Relaxed structures from a DFT study of CoH(PF3)4 adsorbed on Si-terminated CoSi2(111) precovered with 16.1 Si per nm²

They can include metastable forms and reference structures, such as a clean host or a free molecule. Learned potentials proposed many of the starting structures, and made any amorphous part.

A slab (Co49F12HP4Si120), relaxed in rev-vdW-DF2 with the first 72 atoms held:
186
Lattice="13.1029 0 0 -6.5515 11.3475 0 0 0 32.5" pbc="T T F"
Si 4.368 0 6
Si 10.919 0 6
Si 1.092 1.891 6
Si 7.643 1.891 6
Si -2.184 3.783 6
Si 4.368 3.783 6
Si 1.092 5.674 6
Si 7.643 5.674 6
Si -2.184 7.565 6
Si 4.368 7.565 6
Si -5.46 9.456 6
Si 1.092 9.456 6
Co 2.184 0 6.772
Co 8.735 0 6.772
Co -1.092 1.891 6.772
Co 5.46 1.891 6.772
Co 2.184 3.783 6.772
Co 8.735 3.783 6.772
Co -1.092 5.674 6.772
Co 5.459 5.674 6.772
Co -4.368 7.565 6.772
Co 2.184 7.565 6.772
Co -1.092 9.456 6.772
Co 5.459 9.456 6.772
Si 0 0 7.544
Si 6.551 0 7.544
Si 3.276 1.891 7.544
Si 9.827 1.891 7.544
Si 0 3.783 7.544
Si 6.551 3.783 7.544
Si -3.276 5.674 7.544
Si 3.276 5.674 7.544
Si 0 7.565 7.544
Si 6.551 7.565 7.544
Si -3.276 9.456 7.544
Si 3.276 9.456 7.544
Si 2.184 0 9.088
Si 8.735 0 9.088
Si -1.092 1.891 9.088
Si 5.46 1.891 9.088
Si 2.184 3.783 9.088
Si 8.735 3.783 9.088
Si -1.092 5.674 9.088
Si 5.459 5.674 9.088
Si -4.368 7.565 9.088
Si 2.184 7.565 9.088
Si -1.092 9.456 9.088
Si 5.459 9.456 9.088
Co 0 0 9.861
Co 6.551 0 9.861
Co 3.276 1.891 9.861
Co 9.827 1.891 9.861
Co 0 3.783 9.861
Co 6.551 3.783 9.861
Co -3.276 5.674 9.861
Co 3.276 5.674 9.861
Co 0 7.565 9.861
Co 6.551 7.565 9.861
Co -3.276 9.456 9.861
Co 3.276 9.456 9.861
Si 4.368 0 10.633
Si 10.919 0 10.633
Si 1.092 1.891 10.633
Si 7.643 1.891 10.633
Si -2.184 3.783 10.633
Si 4.368 3.783 10.633
Si 1.092 5.674 10.633
Si 7.643 5.674 10.633
Si -2.184 7.565 10.633
Si 4.368 7.565 10.633
Si -5.46 9.456 10.633
Si 1.092 9.456 10.633
Si 0 0 12.178
Si 6.551 0.001 12.177
Si 3.276 1.892 12.177
Si 9.826 1.891 12.178
Si -0.001 3.782 12.178
Si 6.551 3.782 12.178
Si 3.277 5.673 12.177
Si 9.826 5.673 12.177
Si 0 7.565 12.178
Si 6.552 7.564 12.177
Si -3.276 9.457 12.178
Si 3.276 9.455 12.178
Co 4.368 0.002 12.95
Co 10.92 0 12.947
Co 1.092 1.891 12.947
Co -2.185 3.782 12.95
Co 4.369 3.783 12.95
Co 1.093 5.674 12.946
Co 7.643 5.673 12.95
Co -2.184 7.565 12.947
Co 4.369 7.564 12.95
Co -5.46 9.457 12.947
Co 1.092 9.457 12.947
Co 7.643 1.892 12.95
Si 2.184 0.001 13.715
Si 8.736 0.001 13.713
Si -1.092 1.892 13.715
Si 5.46 1.893 13.718
Si 2.184 3.783 13.713
Si 8.735 3.783 13.718
Si -1.091 5.675 13.712
Si 5.461 5.674 13.718
Si -4.368 7.566 13.713
Si 2.184 7.566 13.712
Si -1.092 9.457 13.712
Si 5.46 9.457 13.715
Si 10.921 0.002 15.249
Si 1.092 1.891 15.249
Si 1.095 5.675 15.248
Si -2.184 7.564 15.249
Si -5.46 9.459 15.249
Si 1.091 9.46 15.248
Si 4.369 0.003 15.252
Si 7.644 1.891 15.252
Si -2.185 3.784 15.253
Si 4.367 3.785 15.252
Si 7.646 5.676 15.252
Si 4.369 7.565 15.253
Co -1.087 5.675 16.049
Co 2.183 7.571 16.049
Co -1.093 9.456 16.049
Co 2.184 0.002 16.054
Co 8.739 0.002 16.051
Co -1.091 1.893 16.054
Co 5.46 1.896 16.06
Co 2.183 3.783 16.051
Co 8.734 3.783 16.06
Co 5.463 5.675 16.06
Co -4.368 7.57 16.051
Co 5.461 9.459 16.054
Si 0.002 0.004 16.783
Si 6.554 0.001 16.777
Si 3.276 1.895 16.784
Si 9.83 1.894 16.784
Si 0.002 3.785 16.78
Si 6.553 3.786 16.777
Si -3.272 5.679 16.777
Si 3.275 5.679 16.776
Si 0.002 7.569 16.777
Si 6.553 7.57 16.784
Si -3.275 9.461 16.781
Si 3.279 9.46 16.78
Si 5.455 1.889 18.386
Si 12.01 1.888 18.379
Si 2.176 3.774 18.376
Si 8.733 3.776 18.387
Si -1.082 5.67 18.373
Si 5.46 5.671 18.387
Si 2.176 7.573 18.372
Si 8.731 7.569 18.377
Si -1.101 9.443 18.373
Si 5.456 9.454 18.379
Si -4.37 11.343 18.379
Si 2.189 11.342 18.376
Si 3.268 1.887 19.415
Si 9.828 1.884 19.415
Si -0.003 3.777 19.419
Si 6.549 3.778 19.423
Si -3.269 5.677 19.382
Si 3.262 5.675 19.381
Si -0.003 7.561 19.416
Si 6.551 7.566 19.415
Si -3.279 9.453 19.419
Si 3.275 9.452 19.419
Si -0.001 11.332 19.382
Si 6.549 11.344 19.415
H 6.539 3.778 22.135
F 5.34 1.127 22.456
F 7.715 1.105 22.484
F 3.636 4.097 22.481
F 9.433 4.064 22.457
F 4.841 6.143 22.459
F 8.266 6.132 22.483
P 6.524 1.745 23.302
P 4.785 4.807 23.302
P 8.306 4.781 23.302
Co 6.538 3.778 23.65
F 6.5 0.707 24.494
F 3.895 5.342 24.494
F 9.216 5.28 24.495
P 6.537 3.778 25.727
F 5.34 3.102 26.49
F 7.72 3.078 26.491
F 6.551 5.152 26.491

A slab (Co49F12HP4Si120), relaxed in rev-vdW-DF2 with the first 72 atoms held:
186
Lattice="13.1029 0 0 -6.5515 11.3475 0 0 0 32.5" pbc="T T F"
Si 4.368 0 6
Si 10.919 0 6
Si 1.092 1.891 6
Si 7.643 1.891 6
Si -2.184 3.783 6
Si 4.368 3.783 6
Si 1.092 5.674 6
Si 7.643 5.674 6
Si -2.184 7.565 6
Si 4.368 7.565 6
Si -5.46 9.456 6
Si 1.092 9.456 6
Co 2.184 0 6.772
Co 8.735 0 6.772
Co -1.092 1.891 6.772
Co 5.46 1.891 6.772
Co 2.184 3.783 6.772
Co 8.735 3.783 6.772
Co -1.092 5.674 6.772
Co 5.459 5.674 6.772
Co -4.368 7.565 6.772
Co 2.184 7.565 6.772
Co -1.092 9.456 6.772
Co 5.459 9.456 6.772
Si 0 0 7.544
Si 6.551 0 7.544
Si 3.276 1.891 7.544
Si 9.827 1.891 7.544
Si 0 3.783 7.544
Si 6.551 3.783 7.544
Si -3.276 5.674 7.544
Si 3.276 5.674 7.544
Si 0 7.565 7.544
Si 6.551 7.565 7.544
Si -3.276 9.456 7.544
Si 3.276 9.456 7.544
Si 2.184 0 9.088
Si 8.735 0 9.088
Si -1.092 1.891 9.088
Si 5.46 1.891 9.088
Si 2.184 3.783 9.088
Si 8.735 3.783 9.088
Si -1.092 5.674 9.088
Si 5.459 5.674 9.088
Si -4.368 7.565 9.088
Si 2.184 7.565 9.088
Si -1.092 9.456 9.088
Si 5.459 9.456 9.088
Co 0 0 9.861
Co 6.551 0 9.861
Co 3.276 1.891 9.861
Co 9.827 1.891 9.861
Co 0 3.783 9.861
Co 6.551 3.783 9.861
Co -3.276 5.674 9.861
Co 3.276 5.674 9.861
Co 0 7.565 9.861
Co 6.551 7.565 9.861
Co -3.276 9.456 9.861
Co 3.276 9.456 9.861
Si 4.368 0 10.633
Si 10.919 0 10.633
Si 1.092 1.891 10.633
Si 7.643 1.891 10.633
Si -2.184 3.783 10.633
Si 4.368 3.783 10.633
Si 1.092 5.674 10.633
Si 7.643 5.674 10.633
Si -2.184 7.565 10.633
Si 4.368 7.565 10.633
Si -5.46 9.456 10.633
Si 1.092 9.456 10.633
Si 0 0 12.177
Si 6.552 -0.001 12.177
Si 3.275 1.89 12.177
Si 9.827 1.891 12.178
Si -0.001 3.783 12.177
Si 6.551 3.782 12.178
Si -3.276 5.674 12.178
Si 3.275 5.673 12.178
Si 0 7.565 12.178
Si 6.551 7.564 12.177
Si -3.276 9.456 12.177
Si 3.276 9.456 12.178
Co 4.369 0 12.948
Co 10.92 0 12.948
Co 1.091 1.893 12.948
Co 7.644 1.892 12.948
Co -2.184 3.783 12.948
Co 4.367 3.782 12.948
Co 1.092 5.674 12.948
Co 7.643 5.673 12.948
Co -2.184 7.566 12.948
Co 4.367 7.565 12.948
Co -5.46 9.455 12.948
Co 1.093 9.456 12.948
Si 2.184 0.001 13.709
Si 8.736 0.001 13.715
Si -1.092 1.892 13.715
Si 5.46 1.892 13.715
Si 2.184 3.783 13.715
Si 8.736 3.783 13.717
Si -1.092 5.675 13.715
Si 5.46 5.674 13.715
Si -4.367 7.565 13.715
Si 2.184 7.566 13.717
Si -1.091 9.457 13.715
Si 5.46 9.457 13.715
Si 4.371 0.001 15.25
Si 10.921 0.001 15.25
Si 1.091 1.894 15.25
Si 7.645 1.892 15.251
Si -2.184 3.785 15.251
Si 4.368 3.783 15.251
Si 1.092 5.676 15.251
Si 7.643 5.674 15.251
Si -2.183 7.567 15.25
Si 4.368 7.565 15.251
Si -5.46 9.456 15.25
Si 1.094 9.457 15.251
Co 2.185 0.002 16.042
Co 8.739 0.002 16.053
Co -1.092 1.895 16.054
Co 5.463 1.893 16.054
Co 2.184 3.786 16.054
Co 8.736 3.784 16.056
Co -1.092 5.678 16.053
Co 5.459 5.673 16.053
Co -4.367 7.565 16.054
Co 2.185 7.567 16.056
Co -1.089 9.458 16.054
Co 5.46 9.457 16.054
Si 0.003 0.003 16.774
Si 6.556 0.003 16.782
Si 3.277 1.894 16.775
Si 9.829 1.895 16.784
Si 0.001 3.787 16.782
Si 6.554 3.785 16.784
Si -3.274 5.677 16.784
Si 3.277 5.677 16.784
Si 0.002 7.568 16.784
Si 6.552 7.566 16.782
Si -3.274 9.46 16.774
Si 3.278 9.459 16.784
Si 5.461 1.887 18.38
Si 12.007 1.891 18.38
Si 2.18 3.782 18.38
Si 8.733 3.779 18.382
Si -1.097 5.675 18.378
Si 5.454 5.664 18.378
Si 2.182 7.561 18.382
Si 8.731 7.557 18.38
Si 5.455 9.449 18.379
Si -1.09 9.452 18.38
Si -4.37 11.344 18.363
Si 2.188 11.344 18.378
Si 3.272 1.885 19.394
Si 9.825 1.887 19.419
Si -0.006 3.784 19.407
Si 6.549 3.778 19.419
Si 3.273 5.669 19.419
Si 9.825 5.67 19.419
Si -0.003 7.561 19.419
Si 6.545 7.554 19.406
Si -3.279 9.454 19.393
Si 3.274 9.452 19.419
Si 0.005 11.343 19.406
Si 6.552 11.343 19.393
H -4.372 11.324 22.149
F 4.862 1.178 22.513
F -0.203 1.699 22.512
F 1.846 2.896 22.516
F -4.671 8.399 22.502
F 6.37 9.575 22.499
F -1.675 10.153 22.509
P 1.148 1.736 23.327
P -5.383 9.548 23.317
P -2.332 11.334 23.325
Co -4.373 11.32 23.649
F 0.639 2.603 24.548
F 7.218 8.669 24.532
F -1.324 11.338 24.544
P -4.375 11.314 25.723
F 2.852 1.161 26.489
F -3.678 10.128 26.482
F -5.75 11.3 26.483

A slab (Co49F12HP4Si120), relaxed in rev-vdW-DF2 with the first 72 atoms held:
186
Lattice="13.1029 0 0 -6.5515 11.3475 0 0 0 32.5" pbc="T T F"
Si 4.368 0 6
Si 10.919 0 6
Si 1.092 1.891 6
Si 7.643 1.891 6
Si -2.184 3.783 6
Si 4.368 3.783 6
Si 1.092 5.674 6
Si 7.643 5.674 6
Si -2.184 7.565 6
Si 4.368 7.565 6
Si -5.46 9.456 6
Si 1.092 9.456 6
Co 2.184 0 6.772
Co 8.735 0 6.772
Co -1.092 1.891 6.772
Co 5.46 1.891 6.772
Co 2.184 3.783 6.772
Co 8.735 3.783 6.772
Co -1.092 5.674 6.772
Co 5.459 5.674 6.772
Co -4.368 7.565 6.772
Co 2.184 7.565 6.772
Co -1.092 9.456 6.772
Co 5.459 9.456 6.772
Si 0 0 7.544
Si 6.551 0 7.544
Si 3.276 1.891 7.544
Si 9.827 1.891 7.544
Si 0 3.783 7.544
Si 6.551 3.783 7.544
Si -3.276 5.674 7.544
Si 3.276 5.674 7.544
Si 0 7.565 7.544
Si 6.551 7.565 7.544
Si -3.276 9.456 7.544
Si 3.276 9.456 7.544
Si 2.184 0 9.088
Si 8.735 0 9.088
Si -1.092 1.891 9.088
Si 5.46 1.891 9.088
Si 2.184 3.783 9.088
Si 8.735 3.783 9.088
Si -1.092 5.674 9.088
Si 5.459 5.674 9.088
Si -4.368 7.565 9.088
Si 2.184 7.565 9.088
Si -1.092 9.456 9.088
Si 5.459 9.456 9.088
Co 0 0 9.861
Co 6.551 0 9.861
Co 3.276 1.891 9.861
Co 9.827 1.891 9.861
Co 0 3.783 9.861
Co 6.551 3.783 9.861
Co -3.276 5.674 9.861
Co 3.276 5.674 9.861
Co 0 7.565 9.861
Co 6.551 7.565 9.861
Co -3.276 9.456 9.861
Co 3.276 9.456 9.861
Si 4.368 0 10.633
Si 10.919 0 10.633
Si 1.092 1.891 10.633
Si 7.643 1.891 10.633
Si -2.184 3.783 10.633
Si 4.368 3.783 10.633
Si 1.092 5.674 10.633
Si 7.643 5.674 10.633
Si -2.184 7.565 10.633
Si 4.368 7.565 10.633
Si -5.46 9.456 10.633
Si 1.092 9.456 10.633
Si 0 0 12.177
Si 6.552 0 12.178
Si 3.277 1.891 12.177
Si 9.828 1.891 12.177
Si 0 3.782 12.177
Si 6.552 3.782 12.178
Si -3.276 5.674 12.177
Si 3.276 5.673 12.178
Si 0 7.564 12.178
Si 6.551 7.565 12.178
Si -3.276 9.456 12.178
Si 3.275 9.455 12.177
Co 4.369 0 12.948
Co 10.919 -0.001 12.948
Co 1.094 1.892 12.948
Co 7.644 1.892 12.948
Co -2.184 3.784 12.948
Co 4.368 3.783 12.948
Co 1.092 5.674 12.948
Co 7.643 5.675 12.948
Co -2.184 7.566 12.948
Co 4.368 7.565 12.948
Co -5.46 9.457 12.948
Co 1.092 9.456 12.948
Si 2.185 0.001 13.715
Si 8.736 0.001 13.715
Si -1.091 1.892 13.709
Si 5.461 1.892 13.715
Si 2.185 3.783 13.715
Si 8.736 3.784 13.715
Si -1.091 5.675 13.715
Si 5.46 5.675 13.716
Si -4.367 7.566 13.715
Si 2.184 7.565 13.715
Si -1.091 9.457 13.717
Si 5.46 9.457 13.715
Si 10.919 0 15.25
Si 4.37 0.001 15.251
Si 1.095 1.893 15.25
Si 7.645 1.893 15.25
Si -2.184 3.786 15.25
Si 4.37 3.784 15.251
Si 1.092 5.674 15.251
Si 7.644 5.676 15.251
Si -2.184 7.567 15.251
Si 4.368 7.566 15.251
Si -5.459 9.458 15.25
Si 1.093 9.457 15.251
Co -1.09 1.894 16.042
Co 2.187 0.002 16.054
Co 8.736 0.001 16.054
Co 5.464 1.893 16.053
Co 2.187 3.785 16.054
Co 8.735 3.786 16.054
Co -1.091 5.678 16.054
Co 5.461 5.676 16.056
Co -4.368 7.569 16.053
Co 2.184 7.565 16.053
Co -1.09 9.458 16.056
Co 5.46 9.457 16.054
Si 0.002 0.004 16.774
Si 6.554 0.003 16.784
Si 3.28 1.895 16.781
Si 9.83 1.895 16.774
Si 0.002 3.785 16.775
Si 6.553 3.787 16.784
Si -3.275 5.679 16.782
Si 3.278 5.677 16.784
Si 0.002 7.569 16.784
Si 6.553 7.568 16.784
Si -3.273 9.46 16.784
Si 3.277 9.458 16.783
Si 5.465 1.887 18.377
Si 12.009 1.887 18.363
Si 2.186 3.779 18.379
Si 8.73 3.782 18.379
Si -1.096 5.673 18.38
Si 5.458 5.671 18.382
Si 2.179 7.556 18.378
Si 8.73 7.567 18.377
Si 5.455 9.45 18.38
Si -1.093 9.452 18.382
Si -4.365 11.343 18.379
Si 2.18 11.34 18.38
Si 3.282 1.887 19.405
Si 9.827 1.887 19.393
Si -0.004 3.775 19.393
Si 6.549 3.779 19.419
Si 3.273 5.668 19.419
Si 9.82 5.676 19.406
Si -0.002 7.559 19.419
Si 6.549 7.562 19.419
Si 3.27 9.446 19.408
Si -3.277 9.452 19.419
Si -0.002 11.343 19.419
Si 6.549 11.346 19.393
H -1.074 1.92 22.148
F 9.655 0.182 22.524
F 1.612 0.727 22.5
F 1.62 3.1 22.499
F 9.661 3.653 22.502
F -1.39 4.845 22.51
F 5.159 10.344 22.514
P 11.012 0.153 23.33
P 0.97 1.916 23.316
P -2.092 3.687 23.321
Co -1.069 1.922 23.648
F 1.983 1.912 24.531
F -2.603 4.558 24.539
F 3.964 10.63 24.553
P -1.064 1.927 25.722
F -0.377 0.738 26.485
F 10.666 1.932 26.486
F -0.373 3.119 26.478

A slab (Co49F12HP4Si120), relaxed in rev-vdW-DF2 with the first 72 atoms held:
186
Lattice="13.1029 0 0 -6.5515 11.3475 0 0 0 32.5" pbc="T T F"
Si 4.368 0 6
Si 10.919 0 6
Si 1.092 1.891 6
Si 7.643 1.891 6
Si -2.184 3.783 6
Si 4.368 3.783 6
Si 1.092 5.674 6
Si 7.643 5.674 6
Si -2.184 7.565 6
Si 4.368 7.565 6
Si -5.46 9.456 6
Si 1.092 9.456 6
Co 2.184 0 6.772
Co 8.735 0 6.772
Co -1.092 1.891 6.772
Co 5.46 1.891 6.772
Co 2.184 3.783 6.772
Co 8.735 3.783 6.772
Co -1.092 5.674 6.772
Co 5.459 5.674 6.772
Co -4.368 7.565 6.772
Co 2.184 7.565 6.772
Co -1.092 9.456 6.772
Co 5.459 9.456 6.772
Si 0 0 7.544
Si 6.551 0 7.544
Si 3.276 1.891 7.544
Si 9.827 1.891 7.544
Si 0 3.783 7.544
Si 6.551 3.783 7.544
Si -3.276 5.674 7.544
Si 3.276 5.674 7.544
Si 0 7.565 7.544
Si 6.551 7.565 7.544
Si -3.276 9.456 7.544
Si 3.276 9.456 7.544
Si 2.184 0 9.088
Si 8.735 0 9.088
Si -1.092 1.891 9.088
Si 5.46 1.891 9.088
Si 2.184 3.783 9.088
Si 8.735 3.783 9.088
Si -1.092 5.674 9.088
Si 5.459 5.674 9.088
Si -4.368 7.565 9.088
Si 2.184 7.565 9.088
Si -1.092 9.456 9.088
Si 5.459 9.456 9.088
Co 0 0 9.861
Co 6.551 0 9.861
Co 3.276 1.891 9.861
Co 9.827 1.891 9.861
Co 0 3.783 9.861
Co 6.551 3.783 9.861
Co -3.276 5.674 9.861
Co 3.276 5.674 9.861
Co 0 7.565 9.861
Co 6.551 7.565 9.861
Co -3.276 9.456 9.861
Co 3.276 9.456 9.861
Si 4.368 0 10.633
Si 10.919 0 10.633
Si 1.092 1.891 10.633
Si 7.643 1.891 10.633
Si -2.184 3.783 10.633
Si 4.368 3.783 10.633
Si 1.092 5.674 10.633
Si 7.643 5.674 10.633
Si -2.184 7.565 10.633
Si 4.368 7.565 10.633
Si -5.46 9.456 10.633
Si 1.092 9.456 10.633
Si 0 0 12.178
Si 6.552 0.001 12.177
Si 3.277 1.892 12.177
Si 9.826 1.892 12.177
Si -0.001 3.783 12.178
Si 6.551 3.783 12.178
Si -3.277 5.674 12.177
Si 3.276 5.673 12.177
Si 0 7.565 12.177
Si 6.551 7.564 12.177
Si -3.275 9.457 12.178
Si 3.276 9.456 12.178
Co 4.369 0.002 12.95
Co 10.919 0.002 12.946
Co 1.093 1.892 12.947
Co 7.643 1.893 12.95
Co -2.185 3.784 12.95
Co 4.368 3.783 12.95
Co 1.092 5.675 12.947
Co 7.643 5.674 12.95
Co -2.183 7.566 12.947
Co 4.368 7.564 12.95
Co -5.459 9.457 12.947
Co 1.092 9.457 12.947
Si 2.185 0.001 13.712
Si 8.736 0.001 13.713
Si -1.091 1.893 13.712
Si 5.461 1.893 13.719
Si 2.184 3.784 13.713
Si 8.735 3.784 13.718
Si -1.092 5.675 13.715
Si 5.46 5.675 13.718
Si -4.367 7.566 13.713
Si 2.184 7.566 13.715
Si -1.091 9.458 13.715
Si 5.46 9.458 13.712
Si 10.918 0.005 15.248
Si 1.095 1.893 15.248
Si 1.092 5.677 15.249
Si -2.181 7.567 15.249
Si -5.46 9.456 15.249
Si 1.092 9.458 15.249
Si 4.37 0.004 15.253
Si 7.646 1.893 15.252
Si -2.184 3.785 15.253
Si 4.367 3.784 15.252
Si 7.644 5.678 15.252
Si 4.369 7.566 15.252
Co 2.184 0 16.049
Co -1.087 1.895 16.049
Co 5.458 9.463 16.048
Co 8.735 0.001 16.052
Co 5.463 1.895 16.061
Co 2.183 3.788 16.051
Co 8.734 3.787 16.06
Co -1.09 5.677 16.054
Co 5.461 5.674 16.059
Co -4.363 7.568 16.051
Co 2.184 7.568 16.053
Co -1.09 9.459 16.054
Si 0.002 0.005 16.776
Si 6.554 0.003 16.785
Si 3.276 1.895 16.777
Si 9.832 1.894 16.777
Si 0.002 3.788 16.781
Si 6.553 3.787 16.777
Si -3.272 5.679 16.784
Si 3.277 5.679 16.784
Si 0.002 7.57 16.783
Si 6.554 7.572 16.775
Si -3.272 9.461 16.781
Si 3.277 9.46 16.78
Si -1.082 1.89 18.373
Si 5.46 1.888 18.388
Si 2.177 3.786 18.377
Si 8.733 3.783 18.387
Si -1.092 5.671 18.379
Si 5.455 5.67 18.386
Si -4.362 7.565 18.375
Si 2.182 7.564 18.379
Si -1.095 9.454 18.379
Si 5.45 9.465 18.372
Si -4.375 11.335 18.373
Si 2.18 11.339 18.377
Si 3.262 1.884 19.384
Si 9.835 1.882 19.384
Si -0.003 3.781 19.419
Si 6.549 3.781 19.422
Si -3.275 5.675 19.414
Si 3.269 5.672 19.414
Si -0.002 7.562 19.415
Si 6.551 7.575 19.378
Si -3.276 9.454 19.419
Si 3.273 9.453 19.419
Si 0 11.341 19.416
Si 6.549 11.345 19.416
H 6.554 3.858 22.134
F 5.362 6.517 22.449
F 4.86 1.498 22.459
F 8.267 1.499 22.49
F 3.652 3.542 22.473
F 9.446 3.559 22.456
F 7.737 6.537 22.487
P 4.799 2.836 23.299
P 8.316 2.852 23.304
P 6.542 5.897 23.299
Co 6.552 3.865 23.649
F 3.907 2.302 24.49
F 9.224 2.352 24.498
F 6.515 6.935 24.492
P 6.549 3.87 25.726
F 6.559 2.498 26.494
F 5.353 4.551 26.486
F 7.733 4.569 26.489
